Computed values

crystal & case & functional & remark & result \\
\hline
Cu(100) with 0.5 ML Cl in fourfold hollows, c(2×2) & reaction MoO2Cl2 → MoOCl2* + O*, 1.01 nm² slab cell, gas phase at 10 Pa & transition-state theory on rev-vdW-DF2//r2SCAN+rVV10 & this method missed its lab check on sticking probabilities; the product can fall back, so it assumes a further step that takes 1 s; with estimated vibrations & log₁₀ of the net reaction rate per surface site (s⁻¹) at 150 °C, side reactions ignored -34.4; log₁₀ of the net reaction rate per surface site (s⁻¹) at 250 °C, side reactions ignored -30.2; log₁₀ of the net reaction rate per surface site (s⁻¹) at 350 °C, side reactions ignored -27.3; log₁₀ of the net reaction rate per surface site (s⁻¹) at 450 °C, side reactions ignored -25.2 \\
dried a-SiO₂ with strained, exposed Si sites and 1.4 free OH/nm² & reaction Ru(EtCp)2 → RuC14H17* + H* (Ru(EtCp)2 = bis(ethylcyclopentadienyl)ruthenium) at a full inhibitor layer of butanethiol (bound by BuSH → C4H9S* + H*; 0.7 per nm²), 1.45 nm² slab cell, gas phase at 10 Pa & transition-state theory on ωB97M-V//r2SCAN+rVV10 & not checked against measurements; from a constrained structure, not a true saddle; one patch of a glass that a learned potential made; the product can fall back, so it assumes a further step that takes 1 s; the slab has a lower form; with estimated vibrations & log₁₀ of the net reaction rate per surface site (s⁻¹) at 150 °C, side reactions ignored -18.9; log₁₀ of the net reaction rate per surface site (s⁻¹) at 250 °C, side reactions ignored -17.2; log₁₀ of the net reaction rate per surface site (s⁻¹) at 350 °C, side reactions ignored -17.0 \\
bare W(110) & reaction MoO2(acac)2 → C10H13MoO6* + H* (by C-H scission; MoO2(acac)2 = bis(acetylacetonato)dioxomolybdenum) at a full inhibitor layer of butanethiol (bound by BuSH → C4H9S* + ½ H2; 6.1 per nm²), 1.48 nm² cell, gas at 10 Pa & transition-state theory on rev-vdW-DF2//r2SCAN+rVV10 & not checked against measurements; from a constrained structure, not a true saddle; the final products' energy is unknown; with estimated vibrations & log₁₀ of the net reaction rate per surface site (s⁻¹) at 150 °C, side reactions ignored -75.1; log₁₀ of the net reaction rate per surface site (s⁻¹) at 250 °C, side reactions ignored -61.9; log₁₀ of the net reaction rate per surface site (s⁻¹) at 350 °C, side reactions ignored -52.9 \\
amorphous HfO2 with 6.7 F per nm² & reaction [C4H9S]* + MoO2Cl2 → Cl* + [C4H9S]MoO2Cl at a full inhibitor layer of butanethiol (bound by BuSH + F* → C4H9S* + HF; 4.2 per nm²), 1.19 nm² cell, gas at 10 Pa & transition-state theory on rev-vdW-DF2//r2SCAN+rVV10 & not checked against measurements; an unconfirmed saddle; one patch of a glass that a learned potential made; the slab has a lower form; with estimated vibrations & log₁₀ of the net reaction rate per surface site (s⁻¹) at 250 °C, side reactions ignored 2.9; log₁₀ of the net reaction rate per surface site (s⁻¹) at 400 °C, side reactions ignored 2.2; log₁₀ of the net reaction rate per surface site (s⁻¹) at 550 °C, side reactions ignored 1.6 \\
bare cubic TaN(100), distorted & reaction HfCp(OMe)3 → C8H13HfO3* + H* (by C-H scission, on the surface's metal atoms; HfCp(OMe)3 = (cyclopentadienyl)trimethoxohafnium), 1.54 nm² cell, gas at 10 Pa & transition-state theory on r2SCAN+rVV10 & this method missed its lab check on sticking probabilities; a structure isn't fully relaxed; assumes that the H is carried off; its electronic state is in doubt; the ideal slab's distortion is peculiar to this cell; with estimated vibrations & log₁₀ of the net reaction rate per surface site (s⁻¹) at 150 °C, side reactions ignored -1.2; log₁₀ of the net reaction rate per surface site (s⁻¹) at 250 °C, side reactions ignored 1.5; log₁₀ of the net reaction rate per surface site (s⁻¹) at 350 °C, side reactions ignored 3.2; log₁₀ of the net reaction rate per surface site (s⁻¹) at 450 °C, side reactions ignored 3.9 \\
clean Ru(0001) & reaction Hf(MeCp)2Me2 → Hf(MeCp)Me2* + MeCp* (Hf(MeCp)2Me2 = dimethylbis(methylcyclopentadienyl)hafnium) at a full inhibitor layer of butanethiol (bound by BuSH → C4H9S* + ½ H2; 5.7 per nm²), 1.57 nm² slab cell, gas phase at 10 Pa & transition-state theory on optB88-vdW//r2SCAN+rVV10 & not checked against measurements; a surface atom is drawn up, over an unknown barrier; from a constrained structure, not a true saddle; the final products' energy is unknown; the top may be a constrained point on the way into the layer; with estimated vibrations & log₁₀ of the net reaction rate per surface site (s⁻¹) at 150 °C, side reactions ignored -77.4; log₁₀ of the net reaction rate per surface site (s⁻¹) at 250 °C, side reactions ignored -63.3; log₁₀ of the net reaction rate per surface site (s⁻¹) at 350 °C, side reactions ignored -53.6 \\
amorphous Si₃N₄ with 4.3 × 10¹⁴ F/cm² and 4.3 × 10¹⁴ NH/cm² & reaction F* + Hf(NEtMe)4 → NEtMe* + HfF(NEtMe)3 (Hf(NEtMe)4 = tetrakis(ethylmethylamido)hafnium), 1.16 nm² slab cell, gas phase at 10 Pa & transition-state theory on HSE06-D3(BJ)//r2SCAN+rVV10 & r2SCAN+rVV10 missed its lab check on sticking probabilities; crowded by its periodic images; its edge-sharing tetrahedra may be unusually reactive; one patch of a glass that a learned potential made; the slab has a lower form; with estimated vibrations & log₁₀ of the net reaction rate per surface site (s⁻¹) at 150 °C, side reactions ignored -1.3; log₁₀ of the net reaction rate per surface site (s⁻¹) at 250 °C, side reactions ignored -2.1; log₁₀ of the net reaction rate per surface site (s⁻¹) at 350 °C, side reactions ignored -2.6; log₁₀ of the net reaction rate per surface site (s⁻¹) at 450 °C, side reactions ignored -2.9 \\
pristine TiN(100) & reaction RuO4 → RuO3* + O* at a full inhibitor layer of 1,2,4-triazole (bound by triazole → C2H2N3* + ½ H2; 5.6 per nm²), 1.78 nm² slab cell, gas phase at 10 Pa & transition-state theory on rev-vdW-DF2//r2SCAN+rVV10 & not checked against measurements; from a constrained structure, not a true saddle; the top may be a constrained point on the way into the layer; with estimated vibrations & log₁₀ of the net reaction rate per surface site (s⁻¹) at 250 °C, side reactions ignored -13.0; log₁₀ of the net reaction rate per surface site (s⁻¹) at 350 °C, side reactions ignored -11.0 \\
OH-terminated amorphous Ta₂O₅ (4.7 OH nm⁻²) & reaction [C2H3O2]* + MoCl5 → Cl* + [C2H3O2]MoCl4* at a full inhibitor layer of acetic acid (bound by AcOH + OH* → C2H3O2* + H2O; 3.9 per nm²), 1.27 nm² slab cell, gas phase at 10 Pa & transition-state theory on r2SCAN+rVV10 & not checked against measurements; from a constrained structure, not a true saddle; in the adsorbed product the ligand only bridges to the surface; one patch of a glass that a learned potential made; other bonds change too; the product can fall back, so it assumes a further step that takes 1 s; the slab has a lower form; with estimated vibrations & log₁₀ of the net reaction rate per surface site (s⁻¹) at 250 °C, side reactions ignored 0.5; log₁₀ of the net reaction rate per surface site (s⁻¹) at 400 °C, side reactions ignored -2.5 \\
(0001) surface of wurtzite CoO bearing 5.7 bridging OH groups per square nanometre, representing cobalt native oxide & reaction MoCl5 → MoCl4* + Cl* at a full inhibitor layer of butanethiol (bound by BuSH + OH* → C4H9S* + H2O; 5.7 per nm²), 1.40 nm² slab cell, gas phase at 10 Pa & transition-state theory on optB88-vdW//r2SCAN+rVV10 & not checked against measurements; a higher saddle may lie on the way; a surface atom is drawn up, over an unknown barrier; from a constrained structure, not a true saddle; its electronic state is in doubt; other bonds change too; the inhibitors move aside, over an unknown barrier; the product can fall back, so it assumes a further step that takes 1 s; the top is only an upper limit; the top may be a constrained point on the way into the layer; this method nearly closes the oxide's gap; with estimated vibrations & log₁₀ of the net reaction rate per surface site (s⁻¹) at 250 °C, side reactions ignored -16.0 \\
bare Mo(110) & reaction Ru(tmm)(CO)3 → Ru(tmm)(CO)2* + CO* (Ru(tmm)(CO)3 = tricarbonyl(trimethylenemethane)ruthenium) at a full inhibitor layer of butanal (bound by butanal → C4H7O* + ½ H2; 5.9 per nm²), less one molecule per cell,, 1.54 nm² cell, gas at 10 Pa & transition-state theory on rev-vdW-DF2//r2SCAN+rVV10 & not checked against measurements; a spectator ligand has slipped on or left its metal; from a constrained structure, not a true saddle; the inhibitors move aside, over an unknown barrier; the top may be a constrained point on the way into the layer; the top may be too high; with estimated vibrations & log₁₀ of the net reaction rate per surface site (s⁻¹) at 150 °C, side reactions ignored -25.6; log₁₀ of the net reaction rate per surface site (s⁻¹) at 250 °C, side reactions ignored -21.2 \\
clean Rh(111) & reaction Ru(EtCp)2 → C14H17Ru* + H* (by C-H scission; Ru(EtCp)2 = bis(ethylcyclopentadienyl)ruthenium) at a full inhibitor layer of butanethiol (bound by BuSH → C4H9S* + ½ H2; 7.0 per nm²), 0.99 nm² slab cell, gas phase at 10 Pa & transition-state theory on optB88-vdW//r2SCAN+rVV10 & not checked against measurements; a surface atom is drawn up, over an unknown barrier; from a constrained structure, not a true saddle; its electronic state is in doubt; r2SCAN+rVV10's magnetism here may be an artefact; the final products' energy is unknown; with estimated vibrations & log₁₀ of the net reaction rate per surface site (s⁻¹) at 150 °C, side reactions ignored -52.5; log₁₀ of the net reaction rate per surface site (s⁻¹) at 250 °C, side reactions ignored -42.7; log₁₀ of the net reaction rate per surface site (s⁻¹) at 350 °C, side reactions ignored -36.0 \\
clean Co(0001) & reaction C2H3O2* + H2 → AcOH + H* at a full inhibitor layer of acetic acid (bound by AcOH → C2H3O2* + ½ H2; 6.8 per nm²), 1.47 nm² slab cell, gas phase at 10 Pa & transition-state theory on r2SCAN+rVV10 & this method missed its lab check on layers' densities and losses; includes a rearrangement of the surface; other bonds change too & log₁₀ of the net reaction rate per surface site (s⁻¹) at 150 °C, side reactions ignored 0.0; log₁₀ of the net reaction rate per surface site (s⁻¹) at 250 °C, side reactions ignored 0.6; log₁₀ of the net reaction rate per surface site (s⁻¹) at 350 °C, side reactions ignored 1.0; log₁₀ of the net reaction rate per surface site (s⁻¹) at 450 °C, side reactions ignored 1.3 \\
non-crystalline RuO₂ skin on Ru(0001) carrying 3.8 OH groups per nm² (native oxide of ruthenium, modelled) & reaction C6H6N* + H2 → aniline + H* at a full inhibitor layer of aniline (bound by aniline + OH* → C6H6N* + H2O; 3.8 per nm²), 1.57 nm² slab cell, gas phase at 10 Pa & transition-state theory on optB88-vdW//r2SCAN+rVV10 & r2SCAN+rVV10 missed its lab check on layers' densities and losses; its electronic state is in doubt; one patch of a glass that a learned potential made & log₁₀ of the net reaction rate per surface site (s⁻¹) at 150 °C, side reactions ignored -5.1; log₁₀ of the net reaction rate per surface site (s⁻¹) at 250 °C, side reactions ignored -3.5; log₁₀ of the net reaction rate per surface site (s⁻¹) at 350 °C, side reactions ignored -2.6; log₁₀ of the net reaction rate per surface site (s⁻¹) at 450 °C, side reactions ignored -1.9 \\
H/Ge(100)-(2×1) at one H per dimer atom & reaction Ge-H* + Hf(NMe2)4 → Ge-Hf(NMe2)3* + HNMe2 (Hf(NMe2)4 = tetrakis(dimethylamido)hafnium), 1.28 nm² slab cell, gas phase at 10 Pa & transition-state theory on r2SCAN+rVV10 & this method missed its lab check on sticking probabilities & log₁₀ of the net reaction rate per surface site (s⁻¹) at 150 °C, side reactions ignored 1.6; log₁₀ of the net reaction rate per surface site (s⁻¹) at 250 °C, side reactions ignored 0.8; log₁₀ of the net reaction rate per surface site (s⁻¹) at 350 °C, side reactions ignored 0.3; log₁₀ of the net reaction rate per surface site (s⁻¹) at 450 °C, side reactions ignored -0.1 \\
OH-terminated amorphous Al₂O₃ (7.2 OH nm⁻²) & reaction O-H* + MoO2(acac)2 → O-MoO2(acac)* + Hacac (MoO2(acac)2 = bis(acetylacetonato)dioxomolybdenum) at a full inhibitor layer of acetylacetone (enol) (bound by Hacac + OH* → C5H7O2* + H2O; 3.6 per nm²), 1.11 nm² slab cell, gas phase at 10 Pa & transition-state theory on optB88-vdW//r2SCAN+rVV10 & not checked against measurements; crowded by its periodic images; one patch of a glass that a learned potential made; the slab has a lower form; with estimated vibrations & log₁₀ of the net reaction rate per surface site (s⁻¹) at 150 °C, side reactions ignored -21.1; log₁₀ of the net reaction rate per surface site (s⁻¹) at 250 °C, side reactions ignored -18.0; log₁₀ of the net reaction rate per surface site (s⁻¹) at 350 °C, side reactions ignored -15.8 \\